DFT results

## Rh$_7$AsP$_3$ (P4/nmm)
DFT (r2SCAN) results
formation energy: -0.74 eV/atom

## BeTiN$_2$ (P3m1)
DFT (r2SCAN) results
formation energy: -1.43 eV/atom

## Cu(HCO$_3$)(NO$_3$) (Pmn2$_1$)
r²SCAN+U+rVV10 results
formation energy: -0.87 eV/atom

## Ta$_3$Zn (P4/nmm)
DFT (r2SCAN) results
formation energy: 0.07 eV/atom

## ordered Mg$_{2.875}$Hg$_{0.125}$N$_2$ (P1)
r²SCANh results
formation energy: -0.83 eV/atom

## U$_3$Ni$_3$Bi$_4$ (I$\bar{4}$3d)
DFT (r2SCAN) results
formation energy: -0.36 eV/atom

## Li3Zn2Be2Al3S10 (P1)
DFT (r2SCAN) results
formation energy: -1.31 eV/atom

## InPaO$_4$ (P2/c)
r²SCANh results
formation energy: -3.05 eV/atom

## V$_3$Mn$_5$Si$_{16}$ (Fmmm)
DFT (r2SCAN) results
formation energy: -0.29 eV/atom

## Cr3SnC6SbTe2 (P3m1)
DFT (r2SCAN) results
formation energy: -0.06 eV/atom

## CaTa$_2$O$_4$ (Pmm2)
DFT (r2SCAN) results
formation energy: -2.90 eV/atom

## Y$_4$Rh$_3$Pt$_9$ (R$\bar{3}$m)
DFT (r2SCAN) results
formation energy: -0.92 eV/atom

## BaNiP$_2$O$_7$ (P2$_1$/c)
r²SCAN+U results
formation energy: -2.61 eV/atom

## CsLuY$_2$Zr$_2$N$_6$ (P$\bar{3}$m1)
DFT-PBEsol results
formation energy: -1.61 eV/atom

## AgScBr$_4$ (Cmmm)
HSEsol results
formation energy: -1.41 eV/atom

## Ti2NbAu2B4 (P-3m1)
DFT (r2SCAN) results
formation energy: -0.75 eV/atom

## W4Mo4Re3Si22 (C2/m)
DFT (r2SCAN) results
formation energy: -0.35 eV/atom

## CaNiO3 (Pnma)
DFT (r2SCAN) results
formation energy: -1.82 eV/atom

## Sc$_6$WC$_6$ (R$\bar{3}$)
DFT (r2SCAN) results
formation energy: -0.56 eV/atom

## VFe$_3$B$_4$ (Pmmn)
DFT (r2SCAN) results
formation energy: -0.42 eV/atom

## V$_3$Ni$_{10}$Zn (C2/m)
DFT (r2SCAN) results
formation energy: -0.20 eV/atom

## TaIrAs (Pnma)
DFT (r2SCAN) results
formation energy: -0.31 eV/atom

## NiRu2Os7Cu6Zn2H2 (P3m1), no spin
DFT (r2SCAN) results
formation energy: 0.04 eV/atom

## La2IrTa3O12 (P21)
r²SCANh results
formation energy: -3.06 eV/atom